Simulation summary

transition-state theory on HSE06-D3(BJ)//r2SCAN+rVV10 with a ωB97M-V cluster correction gives the reaction O-WF5* + iPrOH → O-WF4(OiPr)* + HF (co-reactant's ligand exchange; following O-H* + WF6 → O-WF5* + HF; the grafted W is bonded to one O of the surface) on α-cristobalite SiO2(101) with 4.9 single silanols per nm² (1.63 nm² cell) (remark: r2SCAN+rVV10 missed its lab check on barriers) a log10 of the rate of crossing the barrier in s⁻¹ (from the gas at 1 Torr, per free site, 100 °C) of -1.9, a log10 of the rate of crossing the barrier in s⁻¹ (from the gas at 1 Torr, per free site, 200 °C) of -1.5, a log10 of the rate of crossing the barrier in s⁻¹ (from the gas at 1 Torr, per free site, 300 °C) of -1.2, a log10 of the rate of crossing the barrier in s⁻¹ (from the gas at 1 Torr, per free site, 400 °C) of -0.9, a log10 of the rate constant of crossing the barrier in s⁻¹ (from the adsorbed state, 100 °C) of -1.8 and a log10 of the rate constant of crossing the barrier in s⁻¹ (from the adsorbed state, 200 °C) of 1.2.